Simulation summary

CuSbI4 (space group P2/m); LDA; average I-site bond length (3 nearest neighbors) 2.889 angstrom
monoclinic CuGaI4 (space group P2/m); PBE+D3(BJ); average I-site bond length (3 nearest neighbors) 2.817 angstrom
monoclinic LiScN2I2 (space group P2_1/c); PBEsol; average I-site bond length (3 nearest neighbors) 2.911 angstrom